At the DFT-PBEsol level, MgNb2Ti in P4/mmm shows a c11 of 224.9 GPa, a c12 of 73.34 GPa, a c13 of 67.41 GPa, a c33 of 203.6 GPa and a c44 of 42.87 GPa.

According to PET-OMat-S (machine-learned potential), HfTa2Nb3N6 in P-6m2 (remark: without LO-TO splitting) has a highest optical phonon frequency at Γ of 652 cm-1.